DFT results

Within r2SCAN, Cu_Pt in Sn₃Pt₂ (space group P6₃/mmc) (doped with 8.33% copper) is found to have a density of states within about 0.4 eV of the Fermi level of 0.291 states/eV per atom. CrSbSe (space group P2₁3) was studied in r2SCAN, where its computed widest gap near the Fermi level equals 0.742 eV and its computed gap between filled and empty levels equals 0.742 eV. Within r2SCAN, Ca substituting for Nb in NbRu2Al (space group Fm-3m) (1 in 8) is found to have a substitution energy of 3.29 eV. Within LDA, Nb substituting for Te (site 2 of 2) in Ag2Te2O7 (space group Imma) (1 in 8) (remark: doubtful: it includes the strain energy of another functional's geometry) is found to have a substitution energy of -5.77 eV. Within OFR2, Be3Cd12As2Se13 (space group I-4) (far pair) (remark: doubtful: it includes the strain energy of another functional's geometry) is found to have an interaction energy of the pair (negative for attraction) of -0.085 eV. Within r2SCAN, Sn substituting for Bi in LaBi2O4I (space group P4/mmm) (1 in 8) is found to have a lattice constant a of 4.001 Å, a lattice constant c of 9.747 Å, a mean distance from the doped site to its 4 nearest neighbours of 2.155 Å and a change in volume per atom of -0.818 %. Within MACE-MPA-0 (machine-learned potential), Ir₅Sc₆ (space group Immm) is found to have a shear modulus (Hill average) of 59.16 GPa, a Young's modulus (Hill average) of 155.6 GPa, a Poisson's ratio (Hill average) of 0.315, a longitudinal speed of sound in a polycrystal of 4.623 km/s, a transverse speed of sound in a polycrystal of 2.402 km/s and an elastic Debye temperature of 304.7 K. NiGe₄(101) surface (space group P4/nbm) (3.8 Å thin film) was studied in HSE06 (remark: doubtful: it includes the strain energy of another functional's geometry), where its surface energy equals 0.59 J/m². Within HSE06, Vac_V⁰ in Ir₇V (space group Fm-3m) (32-site supercell) is found to have a density of states within about 0.4 eV of the Fermi level of 0.635 states/eV per atom. Within rVV10, a sheet of Nb3SBr7 (space group P3m1) (3 layers) is found to have a cleavage energy of 0.41 J/m². Within PET-OMAD-S+D3(BJ) (machine-learned potential), a two-dimensional crystal of Sb₂SeTe₂ (space group P-1) (2L) (remark: doubtful) is found to have a cleavage energy of 0.76 J/m². Within HSE06, Bi_S in Cd₅MgSTe₅ (space group P3m1) (site fraction 1/4) (remark: doubtful) is found to have a computed widest gap near the Fermi level of 0.603 eV. LiFrPo (space group P4/nmm) was studied in r2SCAN, where its electron effective mass equals 0.17 electron masses. Within PBEsol, V_Ta⁰ (next to 8 W) in ordered TaW₀.₇₅Mo₀.₂₅ (space group Pmmm) (32-site supercell) (remark: doubtful: the average over energy may be far from the value at the Fermi level itself, and can even change the other way) is found to have a density of states within about 0.4 eV of the Fermi level of 0.797 states/eV per atom. MnHf₂Ba₃O₉ (space group P-3m1) was studied in PBEsol, where its magnetic moment equals 0.20 μB per atom. Within LDA, a two-dimensional crystal of Ti₂SiAsTe₂ is found to have a work function of 4.90 eV. GaAg₂AuLa₄ (space group R-3m) was studied in PBEsol, where its volume equals 26.0 Å³ per atom. Within HSE06, Ga₂InP₂Sb(010) surface (space group Imm2) (8.2 Å thin film) is found to have an ionization energy of 4.70 eV. Co_Zn in chalcopyrite-type zinc silicon diphosphide (site fraction 1/8) was studied in PBEsol+DMFT, where its largest lasting moment of a d shell in the paramagnet equals 2.616 μB and its largest instantaneous moment of a d shell equals 2.719 μB. Within HSE06, a neutral P vacancy (site 2 of 6) in In3GaAl2P6 (space group Cm) (36-atom cell, from the pure elements) (remark: doubtful: it includes the strain energy of another functional's geometry) is found to have a formation energy of 3.66 eV. Within WC, CoCd₃O₄ (space group Pm-3m) (remark: not the ground state) is found to have a density of states within about 0.4 eV of the Fermi level of 0.526 states/eV per atom, a spin polarisation near the Fermi level of -83.45 % and a largest spin moment on one atom of 2.564 μB. V_Te⁰ in a sheet of SnTeS₄ (supercell size: 36 atoms, reference: pure elements) was studied in HSE06 (remark: doubtful: it includes the strain energy of another functional's geometry), where its formation energy equals 3.02 eV. Within HSE06, V_N⁰ (site 2 of 8) in Al₄GaB₃N₈ (space group Cm) (32-site supercell) is found to have a mean outward shift of the defect site's first shell of neighbours of 0.149 Å and a largest shift of a host atom of 0.370 Å. Within PBEsol, TiYGe (space group I4/mmm) is found to have a density of states within about 0.2 eV of the Fermi level of 1.151 states/eV per atom, a spin polarisation near the Fermi level of -15.82 % and a largest spin moment on one atom of 0.703 μB. A neutral C-on-N antisite (site 1 of 2) in Zr4Nb2C3N3 (space group C2/m) (36-atom cell, from the pure elements) was studied in r2SCAN, where its formation energy equals 1.79 eV. Within r2SCAN, InAg₂MgBa(100) surface (space group I-4m2) (9.0 Å thin film) is found to have a mean distance to the nearest neighbour of 2.939 Å, a distance between the film's outermost nuclei of 6.853 Å and a shortest distance between two atoms of 2.762 Å. Zn₂BaSb₂(100) surface (space group P4/nmm) (5.0 Å thin film) was studied in r2SCAN (remark: doubtful), where its density of states within about 0.2 eV of the Fermi level equals 0.355 states/eV per atom. Within WC, CuRh₂W(100) surface (space group I4/mmm) (7.7 Å thin film) is found to have a density of states within about 0.2 eV of the Fermi level of 1.028 states/eV per atom. FeHfGe(100) surface (space group I4/mmm) (7.5 Å thin film) was studied in LDA, where its density of states within about 0.2 eV of the Fermi level equals 0.794 states/eV per atom, its spin polarisation near the Fermi level equals -18.13 % and its largest spin moment on one atom equals 1.813 μB. The (100) surface of OsTe2 (space group Pnnm) (10.5 Å film) was studied in r2SCAN (remark: doubtful), where its work function equals 4.64 eV. MoHfN (space group P4/nmm) was studied in r2SCAN, where its lattice constant a equals 3.179 Å and its lattice constant c equals 7.801 Å. Ti₄C₃As (space group P6₃/mmc) was studied in PBEsol, where its elastic constant C33 equals 346.6 GPa, its elastic constant C44 equals 168.6 GPa and its Poisson's ratio (Hill average) equals 0.265.